amorphous InGaZnO4, O atom (bonded to 2 In and 1 Ga; 3.31 Å from the defect) at an O vacancy (charge +2; the missing O was bonded to 1 In and 2 Ga; nearest metals Ga at 1.9 Å, Ga at 2.2 Å, In at 2.3 Å, Zn at 2.8 Å and Zn at 2.9 Å) by DFT (r2SCAN) (remark: not checked against measurements; a learned potential made the glass; without the cell's charged background, about 0.2 eV higher per unit of positive charge; with the core hole its sign may differ) => initial-state O 1s binding energy relative to the average for oxygen in the defect-free film 0.20 eV, initial-state oxygen 1s core-electron binding energy minus that of the same atom without the defect 0.78 eV